| compound | symmetry | theory | result |
|---|---|---|---|
| KMnNO4 | R-3 | r2SCAN+U | ρ_calc 3.14 g/cm3; ΔE vs. competing phases 455 meV per atom |
| Ni2O(SO4) | I41/amd | r2SCAN+U | atomic volume 10.9 A^3/atom |
| orthorhombic Lu2TeO6 | P21212, No. 18 | r2SCAN+rVV10 | theoretical band gap 3.75 eV |
| triclinic Cr2LiF6 | P1, No. 1 | r2SCAN+U | ρ_calc 3.52 g/cm3 |